First-principles data

crystal; symmetry; case; theory; remark; result
rhombohedral WSTe; R3m, No. 160; substitutional Cl on the S site, 1/12 substitution; PBE+D3(BJ); -; "unit-cell edge length a 3.320 Å; lattice parameter c 19.42 Å; doped-site bond distance d_avg, averaged over the 3 nearest neighbours 2.508 Å; ΔV/V (per-atom volumes) 0.141 %"
NiSe; P4/nmm; sheet, 1 layer; PBE+D3(BJ); doubtful; DOS within ~0.2 eV of EF 1.408 states/eV per atom
orthorhombic CoNiGeSi; Pmc2_1, No. 26; (010)-oriented surface, 11.6 Å thin film; DFT-PBEsol; -; E_vac − EF 4.37 eV
Hf3SeS5; P31m; -; revPBE; -; conduction-band effective mass 0.55 m₀